1. θ-aluminum oxide, gallium incorporated on the aluminum sublattice next to silicon incorporated on the aluminum sublattice (Ga_Al–Si_Al), charge 0, spin 1/2, on the Al site with 4 O at a mean 1.77 Å and the Al site with 4 O at a mean 1.77 Å, about C1 symmetry, nucleus: Al with 6 O at 1.80 to 2.02 Å, 3.28 Å from the atom with the most spin: HSE06 (remark: this charge is never the stable one; the isotropic part lacks core polarization) isotropic component of the aluminum-27 hyperfine interaction 71.1 MHz, b(²⁷Al) = (A_∥ − A_iso)/2 3.60 MHz